Relaxed structures from a DFT study of AlH3(N(CH3)3) adsorbed on Al/Rh-terminated RhAl(110) precovered with 15.8 Al per nm²

They can include metastable forms and reference structures, such as a clean host or a free molecule. Learned potentials proposed many of the starting structures, and made any amorphous part.

A slab (Al49C3H12NRh32), relaxed in rev-vdW-DF2 with the first 32 atoms held:
97
Lattice="10.3569 0 0 -3.4523 9.7646 0 0 0 27.5" pbc="T T F"
Rh 0.863 1.221 6
Al 3.452 1.221 6
Rh 6.042 1.221 6
Al 8.631 1.221 6
Al 0 3.662 6
Rh 2.589 3.662 6
Al 5.178 3.662 6
Rh 7.768 3.662 6
Rh -0.863 6.103 6
Al 1.726 6.103 6
Rh 4.315 6.103 6
Al 6.905 6.103 6
Al -1.726 8.544 6
Rh 0.863 8.544 6
Al 3.452 8.544 6
Rh 6.042 8.544 6
Al 0 0 8.114
Rh 2.589 0 8.114
Al 5.178 0 8.114
Rh 7.768 0 8.114
Rh -0.863 2.441 8.114
Al 1.726 2.441 8.114
Rh 4.315 2.441 8.114
Al 6.905 2.441 8.114
Al -1.726 4.882 8.114
Rh 0.863 4.882 8.114
Al 3.452 4.882 8.114
Rh 6.042 4.882 8.114
Rh -2.589 7.324 8.114
Al 0 7.324 8.114
Rh 2.589 7.324 8.114
Al 5.179 7.324 8.114
Rh 0.869 1.216 10.184
Al 3.461 1.232 10.218
Rh 6.038 1.233 10.22
Al 8.628 1.209 10.229
Al 0.012 3.666 10.234
Rh 2.581 3.677 10.226
Rh 7.763 3.668 10.217
Rh -0.87 6.098 10.229
Rh 4.319 6.102 10.237
Al -1.732 8.524 10.23
Rh 0.877 8.531 10.195
Rh 6.032 8.54 10.228
Al 5.181 3.667 10.26
Al 1.728 6.103 10.256
Al 6.907 6.101 10.265
Al 3.454 8.544 10.253
Rh -0.853 2.428 12.317
Al 1.733 2.393 12.319
Al 6.936 2.437 12.321
Al -1.703 4.844 12.32
Al 3.471 4.876 12.321
Al 0.016 7.317 12.298
Al 5.2 7.31 12.315
Al -3.396 9.75 12.295
Rh -0.852 9.76 12.285
Al 1.739 9.76 12.278
Rh 7.749 0.028 12.444
Rh 4.273 2.46 12.421
Rh 2.564 7.35 12.438
Rh 0.845 4.89 12.467
Rh 6.043 4.884 12.464
Rh 7.758 7.326 12.471
Al 3.778 0.908 14.44
Al 9.126 0.959 14.466
Al 0.26 3.344 14.457
Al 5.612 3.297 14.546
Al -1.276 8.43 14.463
Al 7.456 5.63 14.643
Al 2.251 5.814 14.582
Al 3.952 8.203 14.555
Al 1.37 8.248 14.845
Al 6.498 0.831 14.871
Al 3.003 3.326 14.94
Al 4.891 5.754 14.913
Al -0.296 5.948 14.932
Al 6.559 8.126 14.885
Al 1.315 1.007 15.449
Al 8.136 3.163 15.519
H 1.071 1.48 17.094
Al -0.081 2.841 17.224
H 8.526 3.272 17.193
H 8.084 0.611 17.791
H 6.209 9.547 17.812
H 0.625 3.951 18.14
C 8.955 0.369 18.415
N 9.609 1.62 18.867
H 1.137 0.681 19.098
H 7.758 2.619 19.117
H 5.179 9.534 19.285
C 0.438 1.284 19.69
C 8.663 2.402 19.696
H 0.938 2.212 19.998
H 9.136 3.349 19.987
H 0.128 0.714 20.583
H 8.393 1.83 20.601

A slab (Al49C3H12NRh32), relaxed in rev-vdW-DF2 with the first 32 atoms held:
97
Lattice="10.3569 0 0 -3.4523 9.7646 0 0 0 27.5" pbc="T T F"
Rh 0.863 1.221 6
Al 3.452 1.221 6
Rh 6.042 1.221 6
Al 8.631 1.221 6
Al 0 3.662 6
Rh 2.589 3.662 6
Al 5.178 3.662 6
Rh 7.768 3.662 6
Rh -0.863 6.103 6
Al 1.726 6.103 6
Rh 4.315 6.103 6
Al 6.905 6.103 6
Al -1.726 8.544 6
Rh 0.863 8.544 6
Al 3.452 8.544 6
Rh 6.042 8.544 6
Al 0 0 8.114
Rh 2.589 0 8.114
Al 5.178 0 8.114
Rh 7.768 0 8.114
Rh -0.863 2.441 8.114
Al 1.726 2.441 8.114
Rh 4.315 2.441 8.114
Al 6.905 2.441 8.114
Al -1.726 4.882 8.114
Rh 0.863 4.882 8.114
Al 3.452 4.882 8.114
Rh 6.042 4.882 8.114
Rh -2.589 7.324 8.114
Al 0 7.324 8.114
Rh 2.589 7.324 8.114
Al 5.179 7.324 8.114
Rh 0.87 1.216 10.184
Al 3.461 1.232 10.219
Rh 6.039 1.233 10.22
Al 8.628 1.208 10.229
Al 0.012 3.666 10.233
Rh 2.581 3.678 10.225
Rh 7.763 3.668 10.217
Rh -0.869 6.099 10.229
Rh 4.319 6.102 10.237
Al -1.731 8.524 10.231
Rh 0.877 8.531 10.195
Rh 6.032 8.54 10.228
Al 5.181 3.667 10.26
Al 1.729 6.103 10.255
Al 6.908 6.101 10.265
Al 3.454 8.544 10.253
Rh -0.852 2.429 12.315
Al 1.734 2.393 12.318
Al 6.937 2.437 12.322
Al -1.702 4.844 12.32
Al 3.472 4.876 12.321
Al 0.017 7.317 12.298
Al 5.201 7.311 12.316
Al -3.395 9.75 12.295
Rh -0.851 9.76 12.285
Al 1.739 9.76 12.279
Rh 7.75 0.028 12.445
Rh 4.273 2.461 12.421
Rh 2.564 7.351 12.438
Rh 0.846 4.891 12.465
Rh 6.043 4.884 12.465
Rh 7.759 7.326 12.472
Al 3.779 0.908 14.441
Al 9.127 0.961 14.466
Al 0.261 3.346 14.454
Al 5.615 3.297 14.548
Al -1.277 8.43 14.463
Al 7.455 5.631 14.643
Al 2.25 5.815 14.58
Al 3.953 8.203 14.556
Al 1.371 8.249 14.846
Al 6.499 0.831 14.873
Al 3.004 3.328 14.937
Al 4.89 5.753 14.912
Al -0.296 5.949 14.935
Al 6.559 8.127 14.889
Al 1.316 1.01 15.447
Al 8.141 3.166 15.523
H 1.071 1.489 17.09
Al -0.064 2.862 17.221
H 8.539 3.28 17.196
H 8.052 0.701 17.84
H 6.151 9.589 17.819
H 0.654 3.974 18.126
C 8.931 0.431 18.442
N 9.634 1.659 18.88
H 1.133 0.655 19.072
H 7.825 2.721 19.168
H 5.158 9.602 19.317
C 0.47 1.286 19.677
C 8.732 2.47 19.73
H 1.009 2.197 19.966
H -1.113 3.399 20.016
H 0.162 0.733 20.581
H 8.458 1.905 20.637

A slab (Al49C3H12NRh32), relaxed in rev-vdW-DF2 with the first 32 atoms held:
97
Lattice="10.3569 0 0 -3.4523 9.7646 0 0 0 27.5" pbc="T T F"
Rh 0.863 1.221 6
Al 3.452 1.221 6
Rh 6.042 1.221 6
Al 8.631 1.221 6
Al 0 3.662 6
Rh 2.589 3.662 6
Al 5.178 3.662 6
Rh 7.768 3.662 6
Rh -0.863 6.103 6
Al 1.726 6.103 6
Rh 4.315 6.103 6
Al 6.905 6.103 6
Al -1.726 8.544 6
Rh 0.863 8.544 6
Al 3.452 8.544 6
Rh 6.042 8.544 6
Al 0 0 8.114
Rh 2.589 0 8.114
Al 5.178 0 8.114
Rh 7.768 0 8.114
Rh -0.863 2.441 8.114
Al 1.726 2.441 8.114
Rh 4.315 2.441 8.114
Al 6.905 2.441 8.114
Al -1.726 4.882 8.114
Rh 0.863 4.882 8.114
Al 3.452 4.882 8.114
Rh 6.042 4.882 8.114
Rh -2.589 7.324 8.114
Al 0 7.324 8.114
Rh 2.589 7.324 8.114
Al 5.179 7.324 8.114
Rh 0.872 1.219 10.189
Rh 6.044 1.217 10.239
Al 8.619 1.211 10.242
Al 0.002 3.664 10.208
Rh 2.615 3.651 10.211
Rh 7.752 3.672 10.216
Rh -0.862 6.099 10.19
Al 1.737 6.111 10.25
Rh 4.308 6.109 10.23
Al 6.89 6.091 10.233
Al -1.718 8.549 10.211
Rh 0.881 8.538 10.224
Rh 6.018 8.551 10.204
Al 3.469 1.225 10.258
Al 5.183 3.661 10.285
Al 3.449 8.541 10.291
Al 0.007 0.013 12.292
Rh -0.845 2.447 12.299
Al 1.735 2.424 12.306
Al 6.909 2.472 12.319
Rh 0.863 4.855 12.31
Al 3.473 4.855 12.308
Al -0.013 7.275 12.315
Al 5.162 7.344 12.329
Rh 7.76 7.335 12.278
Al 1.744 9.738 12.334
Al -1.714 4.908 12.366
Rh -0.87 9.754 12.356
Rh 7.789 0.01 12.48
Rh 4.327 2.428 12.494
Rh 6.07 4.921 12.463
Rh 2.57 7.287 12.508
Al -0.03 3.639 14.427
Al -1.656 8.418 14.412
Al 8.478 1.723 14.522
Al 6.824 6.551 14.519
Al 1.946 5.421 14.585
Al 3.676 0.531 14.657
Al 0.919 1.135 14.803
Al 5.592 2.343 14.85
Al 2.898 2.977 14.841
Al 4.813 4.802 14.824
Al 1.216 7.873 14.821
Al 5.824 9.028 14.805
Al 3.886 7.22 14.943
Al 3.129 9.696 14.909
Al 7.554 4.123 15.085
Al -0.741 6.054 15.238
H 7.46 4.1 16.927
H -1.054 6.25 17.001
Al 7.724 5.715 17.318
H -1.075 3.149 18.117
H 0.111 4.479 18.149
H 6.659 6.634 18.074
C -0.661 3.959 18.733
N 8.618 4.91 19.089
H 7.154 3.397 19.238
H -0.411 6.536 19.305
H -0.207 3.534 19.646
C 7.564 4.211 19.852
C -1.187 6.024 19.888
H 6.759 4.919 20.091
H -1.99 6.736 20.12
H 7.974 3.791 20.787
H -0.747 5.647 20.828

A slab (Al49C3H12NRh32), relaxed in rev-vdW-DF2 with the first 32 atoms held:
97
Lattice="10.3569 0 0 -3.4523 9.7646 0 0 0 27.5" pbc="T T F"
Rh 0.863 1.221 6
Al 3.452 1.221 6
Rh 6.042 1.221 6
Al 8.631 1.221 6
Al 0 3.662 6
Rh 2.589 3.662 6
Al 5.178 3.662 6
Rh 7.768 3.662 6
Rh -0.863 6.103 6
Al 1.726 6.103 6
Rh 4.315 6.103 6
Al 6.905 6.103 6
Al -1.726 8.544 6
Rh 0.863 8.544 6
Al 3.452 8.544 6
Rh 6.042 8.544 6
Al 0 0 8.114
Rh 2.589 0 8.114
Al 5.178 0 8.114
Rh 7.768 0 8.114
Rh -0.863 2.441 8.114
Al 1.726 2.441 8.114
Rh 4.315 2.441 8.114
Al 6.905 2.441 8.114
Al -1.726 4.882 8.114
Rh 0.863 4.882 8.114
Al 3.452 4.882 8.114
Rh 6.042 4.882 8.114
Rh -2.589 7.324 8.114
Al 0 7.324 8.114
Rh 2.589 7.324 8.114
Al 5.179 7.324 8.114
Rh 0.877 1.207 10.195
Rh 6.032 1.217 10.228
Al 8.625 1.2 10.23
Al 5.176 3.65 10.229
Al 0.008 3.673 10.219
Rh 2.586 3.674 10.22
Rh 7.774 3.657 10.184
Rh -0.871 6.118 10.226
Rh 4.311 6.109 10.217
Al 6.917 6.107 10.234
Rh 0.867 8.543 10.237
Rh 6.035 8.54 10.229
Al 3.454 1.22 10.253
Al 1.729 6.108 10.26
Al -1.724 8.543 10.256
Al 3.455 8.542 10.265
Rh -0.852 2.436 12.285
Al 1.739 2.436 12.278
Al 6.961 2.427 12.295
Al 8.638 4.834 12.319
Al 3.484 4.878 12.321
Rh 6.052 4.87 12.317
Al 0.019 7.317 12.322
Al 5.202 7.285 12.32
Al -3.436 9.757 12.298
Al 1.748 9.751 12.316
Rh 2.563 0.026 12.438
Rh 4.296 2.469 12.444
Rh 0.821 4.901 12.421
Rh 7.758 0.003 12.471
Rh 2.59 7.326 12.464
Rh 7.75 7.331 12.467
Al 0.325 3.348 14.44
Al 9.081 1.103 14.462
Al 5.672 3.401 14.466
Al 2.159 5.739 14.546
Al 7.166 5.784 14.458
Al 3.952 0.879 14.556
Al 4.003 8.074 14.642
Al -1.202 8.254 14.582
Al 1.37 0.923 14.846
Al 6.559 0.805 14.885
Al 3.044 3.272 14.87
Al -0.45 5.766 14.943
Al 1.438 8.196 14.914
Al 6.609 8.387 14.933
Al 8.218 3.444 15.448
Al 4.684 5.607 15.518
H 7.969 3.911 17.094
Al 6.82 5.274 17.224
H 5.072 5.713 17.192
H 6.159 2.221 17.801
H 4.596 3.075 17.792
H 7.53 6.378 18.143
C 5.466 2.817 18.411
N 6.143 4.054 18.864
H 8.011 3.08 19.085
H 4.31 5.083 19.125
H 5.137 2.219 19.279
C 7.326 3.695 19.682
C 5.214 4.848 19.701
H 7.844 4.613 19.989
H 5.703 5.787 19.994
H 7.01 3.13 20.575
H 4.936 4.278 20.604

A slab (Al49C3H12NRh32), relaxed in rev-vdW-DF2 with the first 32 atoms held:
97
Lattice="10.3569 0 0 -3.4523 9.7646 0 0 0 27.5" pbc="T T F"
Rh 0.863 1.221 6
Al 3.452 1.221 6
Rh 6.042 1.221 6
Al 8.631 1.221 6
Al 0 3.662 6
Rh 2.589 3.662 6
Al 5.178 3.662 6
Rh 7.768 3.662 6
Rh -0.863 6.103 6
Al 1.726 6.103 6
Rh 4.315 6.103 6
Al 6.905 6.103 6
Al -1.726 8.544 6
Rh 0.863 8.544 6
Al 3.452 8.544 6
Rh 6.042 8.544 6
Al 0 0 8.114
Rh 2.589 0 8.114
Al 5.178 0 8.114
Rh 7.768 0 8.114
Rh -0.863 2.441 8.114
Al 1.726 2.441 8.114
Rh 4.315 2.441 8.114
Al 6.905 2.441 8.114
Al -1.726 4.882 8.114
Rh 0.863 4.882 8.114
Al 3.452 4.882 8.114
Rh 6.042 4.882 8.114
Rh -2.589 7.324 8.114
Al 0 7.324 8.114
Rh 2.589 7.324 8.114
Al 5.179 7.324 8.114
Rh 0.839 1.227 10.203
Al 3.46 1.226 10.211
Rh 6.059 1.215 10.225
Al -0.012 3.652 10.241
Rh 2.598 3.66 10.19
Rh 7.769 3.658 10.239
Rh -0.879 6.113 10.216
Al 1.728 6.105 10.208
Rh 4.341 6.092 10.211
Al -1.741 8.532 10.232
Rh 0.864 8.54 10.19
Rh 6.033 8.55 10.23
Al 8.627 1.217 10.291
Al 5.195 3.666 10.259
Al 6.909 6.102 10.285
Al 3.463 8.552 10.251
Rh 2.581 0.011 12.277
Al 10.34 0.021 12.329
Al 6.923 2.415 12.334
Al 1.733 2.454 12.292
Al -1.721 4.913 12.318
Rh 0.881 4.888 12.299
Al 3.461 4.865 12.307
Rh 2.589 7.296 12.312
Al 5.198 7.296 12.307
Al 1.713 9.716 12.315
Rh 4.309 2.431 12.358
Al 0.012 7.349 12.367
Rh -0.842 2.451 12.48
Rh 6.054 4.87 12.493
Rh -2.561 7.362 12.461
Rh 4.295 9.728 12.508
Al 3.524 1.089 14.412
Al 1.697 6.077 14.428
Al -0.151 4.16 14.521
Al -1.805 8.986 14.513
Al 3.674 7.859 14.587
Al 5.403 2.967 14.66
Al 6.395 0.545 14.821
Al 0.648 1.7 14.805
Al 2.648 3.572 14.803
Al 7.32 4.78 14.849
Al 4.625 5.414 14.842
Al 6.54 7.239 14.822
Al 8.309 2.369 14.907
Al 5.614 9.657 14.944
Al -1.074 6.559 15.089
Al 0.986 8.492 15.245
H -1.171 6.548 16.926
H 0.654 8.696 17.006
Al -0.935 8.173 17.304
H -2.014 9.09 18.044
H 0.655 5.641 18.154
H 1.814 6.993 18.225
C 1.033 6.458 18.783
N -0.073 7.388 19.103
H -1.508 5.845 19.217
H 1.212 9.045 19.348
H 1.464 6.041 19.71
C -1.136 6.672 19.837
C 0.432 8.516 19.912
H -1.963 7.363 20.045
H -0.392 9.21 20.12
H -0.746 6.267 20.788
H 0.856 8.152 20.865

A slab (Al48Rh32), relaxed in rev-vdW-DF2 with the first 32 atoms held:
80
Lattice="10.3569 0 0 -3.4523 9.7646 0 0 0 27.5" pbc="T T F"
Rh 0.863 1.221 6
Al 3.452 1.221 6
Rh 6.042 1.221 6
Al 8.631 1.221 6
Al 0 3.662 6
Rh 2.589 3.662 6
Al 5.178 3.662 6
Rh 7.768 3.662 6
Rh -0.863 6.103 6
Al 1.726 6.103 6
Rh 4.315 6.103 6
Al 6.905 6.103 6
Al -1.726 8.544 6
Rh 0.863 8.544 6
Al 3.452 8.544 6
Rh 6.042 8.544 6
Al 0 0 8.114
Rh 2.589 0 8.114
Al 5.178 0 8.114
Rh 7.768 0 8.114
Rh -0.863 2.441 8.114
Al 1.726 2.441 8.114
Rh 4.315 2.441 8.114
Al 6.905 2.441 8.114
Al -1.726 4.882 8.114
Rh 0.863 4.882 8.114
Al 3.452 4.882 8.114
Rh 6.042 4.882 8.114
Rh -2.589 7.324 8.114
Al 0 7.324 8.114
Rh 2.589 7.324 8.114
Al 5.179 7.324 8.114
Rh 0.862 1.221 10.215
Al 3.456 1.218 10.247
Rh 6.041 1.221 10.215
Al 8.635 1.217 10.247
Al 0.004 3.659 10.247
Rh 2.588 3.662 10.215
Al 5.183 3.659 10.247
Rh 7.767 3.662 10.215
Rh -0.864 6.104 10.215
Al 1.73 6.1 10.247
Rh 4.315 6.103 10.215
Al 6.909 6.1 10.247
Al -1.722 8.541 10.247
Rh 0.862 8.544 10.215
Al 3.456 8.541 10.247
Rh 6.041 8.545 10.215
Al 1.759 2.418 12.297
Al 6.938 2.418 12.297
Al -1.693 4.859 12.297
Al 3.486 4.858 12.298
Al 0.034 7.301 12.297
Al 5.212 7.3 12.297
Al -3.419 9.741 12.298
Al 1.759 9.74 12.297
Rh 2.584 0.005 12.415
Rh 7.761 0.003 12.415
Rh 4.31 2.445 12.415
Rh 9.488 2.444 12.415
Rh 0.857 4.887 12.415
Rh 6.037 4.887 12.415
Rh 2.584 7.326 12.415
Rh 7.762 7.328 12.415
Al 3.996 0.836 14.536
Al 9.174 0.834 14.537
Al 0.543 3.278 14.536
Al 5.721 3.278 14.534
Al 2.27 5.718 14.537
Al 7.449 5.718 14.536
Al -1.182 8.162 14.536
Al 3.995 8.159 14.536
Al 1.445 0.812 14.909
Al 6.623 0.809 14.909
Al 8.348 3.248 14.908
Al 3.17 3.251 14.91
Al -0.282 5.692 14.909
Al 4.898 5.692 14.911
Al 1.445 8.132 14.912
Al 6.624 8.132 14.91
